Computed values

Within r2SCAN+D3(BJ), a substitutional zirconium impurity at the scandium site in a sheet of ScSe$_2$ (1 in 12) is found to have an electron affinity of 5.0 eV. Within r2SCAN, Au substituting for Zn in AgZn2InTe4 (I-42m) (1 in 8) is found to have a substitution energy of 1.4 eV. Within PBEsol, Ti3Nb3C2As2 (Cm) is found to have a formation energy of -0.8 eV per atom. the tetragonal Zr$_2$Ag$_3$ (110) surface (I4/mmm, No. 139) (4.7 Å film) was studied in EAM (force field), where its surface energy equals 1.2 J/m². Within PBEsol, tetragonal Sc$_2$Cu$_2$Zn (P4/mbm, No. 127) is found to have a formation energy of -0.3 eV per atom. monoclinic ZnCd$_5$S$_5$Se (P2, No. 3) was studied in PBEsol, where its volume equals 24 Å³ per atom. Al substituting for Ge (site 2 of 4) in Zr2CuGe4 (Cmcm) (12.5% Al) was studied in HSE06, where its density of states within about 0.4 eV of the Fermi level equals 0.275 states/eV per atom. Within HSE06, a substitutional titanium impurity at the indium site in hexagonal InGaAlN$_3$ (P6$_3$mc, No. 186) (1 in 8) (remark: doubtful) is found to have a net spin moment of the cell of 0.500 μB and a largest spin moment on one atom of 0.272 μB. Nb substituting for Ti (site 1 of 2) in D024 TiPd3 (P63/mmc) (1 in 12) was studied in r2SCAN+SOC, where its density of states within about 0.4 eV of the Fermi level equals 0.500 states/eV per atom. the monoclinic La$_3$GaSi (010) surface (P2$_1$/m, No. 11) (4.9 Å film) was studied in PBEsol, where its work function equals 2.8 eV. Within PBEsol, a neutral tantalum-site vacancy in tetragonal TaNb$_7$ (I4/mmm, No. 139) (32-atom cell, Ta-rich) is found to have a formation energy of 2.9 eV. orthorhombic MoIn$_2$SbO$_8$ (Cmmm, No. 65) was studied in r2SCAN+D3(BJ) (remark: not the ground state), where its largest spin moment on one atom equals 0.591 μB. VSeSH (Pm) was studied in HSE12, where its onset of strong absorption (10 per μm) equals 2.760 eV, its reflectance at 589 nm equals 35.95 %, its refractive index at 589 nm equals 3.994, its extinction coefficient at 589 nm equals 0.001, its refractive index at 193 nm equals 1.626 and its extinction coefficient at 193 nm equals 2.713. the rhombohedral KIrS$_2$ (11-20) surface (R3m, No. 160) (5.5 Å film) was studied in r2SCAN, where its surface energy equals 1.0 J/m². P substituting for S (site 1 of 4) in TaSn3S8 (P2/m) (1 in 16) was studied in PET-OMat-S (machine-learned potential) (remark: doubtful: it includes the strain energy of another functional's geometry), where its substitution energy equals 1.7 eV. HfZrMoN3 (P63mc) was studied in SOGGA, where its density of states within about 0.4 eV of the Fermi level equals 0.463 states/eV per atom. Within BEEF-vdW, the cubic NbCo$_2$Ga (110) surface (Fm-3m, No. 225) (8.3 Å film) is found to have a density of states within about 0.2 eV of the Fermi level of 0.827 states/eV per atom, a spin polarisation near the Fermi level of 11.96 % and a largest spin moment on one atom of 0.682 μB. The (110) surface of NaBa2RuO6 (Fm-3m) (5.8 Å film) was studied in r2SCAN, where its surface energy equals 0.7 J/m². The (11-20) surface of Zr3C (R-3m) (4.9 Å film) was studied in HSE06, where its work function equals 3.1 eV. Within r2SCAN, a neutral In interstitial in In5Ga3As8 (Pm) (32-atom cell) is found to have a largest shift of a host atom of 0.175 Å. tetragonal La$_2$AgNi$_3$As$_4$ (P-4m2, No. 115) was studied in PBEsol (remark: doubtful: the average over energy may be far from the value at the Fermi level itself, and can even change the other way), where its density of states within about 0.4 eV of the Fermi level equals 0.427 states/eV per atom. A neutral nitrogen antisite on the carbon site (next to 6 Hf) in monoclinic Hf$_3$Zr$_2$C$_2$N$_3$ (Cm, No. 8) (30-atom cell, from the pure elements) was studied in PET-OMAD-S (machine-learned potential), where its formation energy equals -1.7 eV. Within PBEsol, the (100) surface of SrCo2GeN (Cmcm) (7.8 Å film) is found to have a work function of 3.8 eV. Within PET-OMat-S (machine-learned potential), the tetragonal Nb$_2$Ru$_3$Al (101) surface (P4/mmm, No. 123) (11.7 Å film) is found to have a surface energy of 2.6 J/m².